Calculations on tetrakis(dimethylamido)hafnium adsorbed on a full inhibitor layer of butyltrihydroxysilane (bound by Si(nBu)(OH)3 + OH* → SiC4H11O3* + H2O; 4.2 per nm²), less one molecule per cell, on amorphous HfO2 with 6.7 OH per 100 Å² of surface (slab cell with a surface area of 1.19 nm²) with r2SCAN+rVV10 (remark: not checked against measurements; one patch of a glass that a learned potential made; the reference layer relaxed to a lower form) yield an E_ads of the molecule (negative = bound) of -0.99 eV.